Computed values

According to r²SCAN, cubic V6IrAs (Pm-3, no. 200) (remark: metallic, and in good metals electrons carry most of the heat) has a B/G of 2.06, a speed of longitudinal sound waves of 6.45 km s⁻¹, a transverse elastic wave velocity vt of 3.50 km s⁻¹, an average speed of sound of 3.90 km s⁻¹, a θD of 490 K and a minimum lattice thermal conductivity κ_min of 1.3 W/(m K).
According to r2SCAN+rVV10, monoclinic Ba2SnBiP (P21/m, no. 11) has a reflectivity (450 nm) of 40 %, a reflectivity (550 nm) of 38 %, a reflectivity (633 nm) of 38 % and a reflectivity (650 nm) of 37 %.
According to r2SCAN+U, triclinic Cs3Mn3V4O16 (P-1, no. 2) has an elastic tensor component C45 of -2.9 GPa, an elastic tensor component C46 of 3.5 GPa and an elastic tensor component C56 of 1.6 GPa.
At the r²SCAN level, monoclinic Ti3TaC (C2/m, no. 12) shows an interband imaginary permittivity ε″ at 0.5 eV of 65, an interband imaginary permittivity ε″ at 0.75 eV of 48, an interband imaginary permittivity ε″ at 1 eV of 37, an interband imaginary permittivity ε″ at 1.25 eV of 30, an interband imaginary permittivity ε″ at 1.5 eV of 24 and an interband imaginary permittivity ε″ at 2 eV of 19.
According to r²SCAN, tetragonal VW6Mo (P4/mmm, no. 123) has an interband imaginary permittivity ε″ at 0.5 eV of 21, an interband imaginary permittivity ε″ at 0.75 eV of 24, an interband imaginary permittivity ε″ at 1 eV of 29, an interband imaginary permittivity ε″ at 1.25 eV of 32, an interband imaginary permittivity ε″ at 1.5 eV of 32 and an interband imaginary permittivity ε″ at 2 eV of 23.
At the r²SCAN level, hexagonal LaZnAl11O19 (P63mc, no. 186) shows an average Bader volume of La of 17.5 Å^3, an average Bader volume of Zn of 9.7 Å^3, an average Bader volume of Al of 3.2 Å^3 and an average Bader volume of O of 12.4 Å^3.
According to r²SCAN, orthorhombic YHfRh (Pnma, no. 62) has a Bader partial charge averaged over Y sites of 1.53 e, a Bader partial charge averaged over Hf sites of 1.13 e and a Bader partial charge averaged over Rh sites of -2.66 e.
At the r2SCAN+U+rVV10 level, monoclinic PbMn2I6 (C2/m, no. 12) shows a me* of 0.86 m_e.
According to r²SCAN, tetragonal GdYO2Te (I4mm, no. 107) has a magnitude of the spin contribution to the gadolinium magnetic moment in the presence of SOC of 6.82 μ_B.
At the r2SCAN+rVV10 level, Ba8As4Br3Cl (R-3m) shows an energy offset between the first and second valence bands of 0.00 eV.
According to r²SCAN, Fe2RuSi (Pmmm) has a maximum ρλ over the transport axes of 92.7 ×10⁻¹⁶ Ω m².
At the r²SCAN level, ScFeRh2 (P4/mmm) shows an electric field gradient Vzz at Rh of -7.71 ×10²¹ V/m² and an asymmetry parameter η of the Rh EFG tensor of 0.08.
At the r²SCAN level, tetragonal Y2MgPd3Ge4 (P-4m2, no. 115) shows a real permittivity ε′ at 633 nm of -1.5 and a dielectric loss factor ε″ at 633 nm wavelength of 15.
According to r²SCAN, hexagonal ScZrIn (P63/mmc, no. 194) has a size of the Zr NMR quadrupolar coupling CQ of 12.6 MHz, a maximum zirconium nuclear quadrupole resonance (NQR) frequency of 3.68 MHz, an electric field gradient Vzz at In of 4.08 ×10²¹ V/m², an asymmetry parameter η of the In EFG tensor of 0.21, a size of the In NMR quadrupolar coupling CQ of 76.2 MHz and a maximum indium nuclear quadrupole resonance (NQR) frequency of 12.7 MHz.
At the HSE06 level, orthorhombic LaPr2SmO4Se3 (Amm2, no. 38) (remark: 4f levels left out) shows a theoretical direct band gap of 2.29 eV.
According to r²SCAN, trigonal Sc2ZrRu3 (P-3m1, no. 164) has a Sc 3d projected DOS at the Fermi level (states/eV per Sc atom) of 0.39, a Zr 4d projected DOS at the Fermi level (states/eV per Zr atom) of 0.42 and a Ru 4d projected DOS at the Fermi level (states/eV per Ru atom) of 0.36.